First-principles data

[r²SCAN on r²SCAN+rVV10 geometries] free-standing brookite TiO2(100) slab with 6 cation layers, indexed on a 9.2 × 5.4 × 5.1 Å cell, with 1 × (O replaced by NH) on each face per 28 Å² cell (remark: not checked against measurements): specific surface energy (mean of both faces, relative to the crystal and free NH3 and H2O at 0 K) = 1.84 J/m^2, substitution energy relative to the clean slab, per O replaced by NH, with NH3 as reactant and H2O as by-product (negative if exothermic) = 1.196 eV
[HSE06 on r²SCAN+rVV10 geometries] a free-standing (001) film of 6 cation layers cut from polar orthorhombic (Pca21) Hf0.5Zr0.5O2, polar axis c, Hf and Zr in alternate planes, at +1.5% biaxial strain, with 1 × (OH⁻ added on the positive face and H⁺ added on the negative face) per 27 Å² cell (remark: not checked against measurements): specific surface energy (mean of both faces, relative to the equally strained crystal and free H2O at 0 K) = 1.19 J/m^2, energy relative to the bulk monoclinic (P21/c) phase without strain and free H2O at 0 K = 427.6 meV per cation, excess energy of the equally strained parent bulk over the zero-strain bulk monoclinic polymorph (P21/c) = 89.2 meV per cation
[r²SCAN on r²SCAN+rVV10 geometries] freestanding HfO2 membrane with (101) faces and 6 cation layers, derived from the polar oIII polymorph (Pca2_1), polar axis c, 1×2 cell, with 1 × (O²⁻ added on the positive face and O²⁻ taken off on the negative face) per 73 Å² cell (remark: not checked against measurements): specific surface energy (mean of both faces) = 1.88 J/m^2, E − E(bulk monoclinic P21/c) = 773.1 meV per cation, E(parent bulk) − E(monoclinic P21/c bulk) = 61.7 meV per cation, E(film with charges on its faces) − E(bare film), per charge pair = -1.858 eV, difference in vacuum energy level, positively poled face minus negatively poled face = 0.27 eV
[r²SCAN on r²SCAN+rVV10 geometries] a free-standing (100) film of 7 cation layers cut from rock salt (Fm-3m) MgO, 3×3 cell, bare (remark: not checked against measurements): specific surface energy (mean of both faces) = 1.09 J/m^2, energy relative to the bulk rock salt (Fm-3m) phase = 171.2 meV per cation, magnitude of the vacuum potential step across the slab = 0.00 eV